Computed values

formula; space group; system; functional; remark; DOS near E_F (about ±0.4 eV) [states/eV per atom]
ordered YTiGe0.5Si0.5; P4mm; -; PBE; -; 1.042
AgAlSb4O12; P2/m; Sn substituting for Sb (site 2 of 2), 25% Sn; PBEsol; doubtful; 0.193
intermetallic RuNiAl6; P-6m2; Ag_{Ru}, 1 in every 4 substituted; LAK; -; 0.303
GeSi3C3Sn; Cm; P substituting for Si (next to 4 C), 16.7% P; PBEsol; -; 0.179
calcium nitride (CaN2); I4/mmm; -; PBE; -; 0.449
intermetallic CuAl7; C2/m; neutral V_{Cu}, 32-atom supercell; r²SCAN; -; 0.355
CSi3; Cm; -; LDA; -; 0.182
AlB2-type B2Ta; -; P_{B}, doped with 25% phosphorus and biaxially strained by +0.75% in the (0001) plane; LDA; -; 0.343